First-principles data

* Ba2SrCa (space group R3m), (11-20) slab, 8.3 Å film: GGA-PBEsol E_vac − EF 2.47 eV
* Sr2CaAu (space group Pnma), (010) surface, 5.2 Å film: HSE06 hybrid DFT E_vac − EF 2.39 eV
* MgGdAg (space group P-62m), (10-10) slab, 13.2 Å film: GGA-PBEsol (remark: not the ground state) E_vac − EF 3.17 eV
* HfTaB4 (space group P6/mmm), (11-20) surface, 6.2 Å film: HSE12s+SOC E_vac − EF 4.74 eV
* ZrSnSe4 (space group Pmn21), nanosheet, 2 layers: TM E_vac − EF 5.96 eV
* Ni3Ag3Sn2 (space group R-3m), (11-20) slab, 8.7 Å film: HSE06 hybrid DFT E_vac − EF 4.45 eV
* TiPd4Al3 (space group R-3m), (11-20) surface, 10.9 Å film: r2SCAN meta-GGA E_vac − EF 4.57 eV
* Hf2TaC2N (space group P3m1), (11-20) slab, 8.0 Å film: r2SCAN meta-GGA E_vac − EF 3.28 eV